Simulation summary

Compound; Space group; Functional; Remark; Bulk modulus [GPa]
Co2In; P63/mmc, no. 194; PET-OMat-S (machine-learned potential); doubtful: the cell is unstable against strain in DFT; 132
TaCoSi; F-43m; PET-OMat-S (machine-learned potential); -; 192
Mg3Sc2O6; R3m, no. 160; MACE-MPA-0 (machine-learned potential); -; 123
Cu6AlSn; P-6m2; SevenNet-l3i5 (machine-learned potential); -; 121
Ga4AlInN6; R3; PET-OMat-S+D3(BJ) (machine-learned potential); -; 169
Au3NbS3Se; R3m, no. 160; r2SCAN; -; 38
Mg2ZnHg4Te7; R3m, no. 160; PET-MAD-S 1.6 (machine-learned potential); -; 39
NbMoCr2N2; P4mm, no. 99; SevenNet-l3i5 (machine-learned potential); -; 189
TaCo; P4/mmm, no. 123; HSE12s; doubtful: a missing or small moment may come from starting with too little spin, or none; 222
ZnAlPSe; R3m; r2SCAN; -; 78
MgCo2Pd9; I4/mmm; EAM (force field); -; 181
TaAl6; C2/m, no. 12; PBEsol; -; 102
Pt3Ir2Al; Cmmm, no. 65; SevenNet-0 (machine-learned potential); -; 253
TiNbSb; I4/mmm, no. 139; PBEsol; -; 133
CaMgCu2Al2; P-3m1; SevenNet-0 (machine-learned potential); -; 63
BaHOBr; P63mc, no. 186; optB88-vdW; -; 33